Calculated properties

| Formula | Case | Method | Remark | Result |
|---|---|---|---|---|
| clean TiN(100) | reaction C2H5O* + H2 → EtOH + H* at a full inhibitor layer of ethanol (bound by EtOH → C2H5O* + ½ H2; 6.7 per nm²), 1.78 nm² cell, gas at 10 Pa | transition-state theory on r²SCAN+rVV10 | this method missed its lab check on layers' densities and losses; with estimated vibrations | lg(r_net / s⁻¹) per site, competing pathways excluded, T = 150 °C -17.6; lg(r_net / s⁻¹) per site, competing pathways excluded, T = 250 °C -12.8; lg(r_net / s⁻¹) per site, competing pathways excluded, T = 350 °C -9.6; lg(r_net / s⁻¹) per site, competing pathways excluded, T = 450 °C -7.3 |
| indium gallium oxide (amorphous, 3 In per 1 Ga) | Ga atom (bonded to 4 O; 3.66 Å from the defect) at interstitial H (charge -1; as a hydroxyl; nearest metals In at 2.6 Å, In at 2.6 Å, In at 3.2 Å, Ga at 3.2 Å and In at 3.3 Å) | HSE06 on r²SCAN geometries | such values missed their lab check; a learned potential made the glass; it may ionize in a larger cell; metals trap two of the electrons, and in HSE06 such forms are almost never as stable as charge +1 | C_Q (e²qQ/h) of ⁷¹Ga -15.1 MHz |
| cation-deficient wurtzite Zn0.67Mg0.33O with 2.08% of cation sites vacant to compensate Hf on 2.08% of cation sites | stress-free, one quasi-random Zn30Mg16HfO48 cell | DFT (PBEsol) | not checked against measurements | static k value perpendicular to the c-axis at fixed strain 8.05; ε∥(0) for E ∥ c at fixed strain 10.44 |
| otherwise H-saturated Si(001)(2×1) | reaction CH3* + H* → CH4(g) (recombinative desorption) at the two atoms of one dimer (Ge-CH3 and Ge-H), 2.36 nm² cell | r²SCAN+rVV10 | - | transition-state interatomic distance of the C–H bond made in the reaction 1.48 Å; TS bond length of the Ge–C bond that is cleaved 2.21 Å; TS bond length of the Ge–H bond that is cleaved 1.95 Å; lower bound on the imaginary frequency of the transition state 1319 cm-1 |